Simulation summary

ZrO₂ in non-crystalline form, reaction Zr-O + NH3 → Zr-NH2 + H-O of one molecule with one Zr-O bond, product state at one 2.02 Å bond chosen for a low-energy transition state, attacked Zr bonded to 6 O, leaving O bonded to 3 Zr at 130° and 132° to that bond; r²SCAN+rVV10 (remark: a learned potential made the glass; other bonds change too; the attacked bond doesn't fully break); net atomic charge on the attacked Zr (Bader): 2.63 e; net Bader charge on the departing O: -1.35 e; Bader charge of the nitrogen from the molecule: -1.44 e; Bader charge on the transferred H atom: 0.62 e
Zr₂Al₂O₇ in non-crystalline form, reaction Zr-O + H2O → Zr-OH + H-O of one molecule with one Zr-O bond, TS, one site selected for low ETS: d(Zr–O) = 2.18 Å, CN(attacked Zr) = 6 O, CN(leaving O) = 3 Zr, angles to the bond 104° and 133°; r²SCAN+rVV10 (remark: a learned potential made the glass; other bonds change too; the attacked bond doesn't fully break; a higher saddle may lie on the way); net atomic charge on the attacked Zr (Bader): 2.66 e; net Bader charge on the departing O: -1.35 e; Bader charge of the oxygen from the molecule: -1.42 e; Bader charge on the transferred H atom: 0.63 e
ZrSiO₄ in non-crystalline form, reaction Zr-O + H2O → Zr-OH + H-O of one molecule with one Zr-O bond, final state of the reaction at one typical site: 2.12 Å bond, attacked Zr with 7 O neighbors, leaving O with 3 Zr neighbors, angles to the bond 109° and 132°; r²SCAN+rVV10 (remark: a learned potential made the glass; other bonds change too; the attacked bond doesn't fully break); net atomic charge on the attacked Zr (Bader): 2.68 e; net Bader charge on the departing O: -1.32 e; Bader charge of the oxygen from the molecule: -1.28 e; Bader charge on the transferred H atom: 0.66 e